Calculated properties

Ge, gallium–vacancy pair, at the measured lattice, charge 0, spin 1/2, about Cs symmetry, nucleus: Ge with 3 Ge at 2.47 to 2.48 Å, with the most spin; r2SCAN on HSE06 geometries (remark: sensitive to the k-mesh; rough, as it's sensitive to the k-mesh; the isotropic part lacks core polarization); isotropic ⁷³Ge hyperfine constant -181 MHz; anisotropic ⁷³Ge hyperfine coupling constant b (A∥ = a + 2b) -16.5 MHz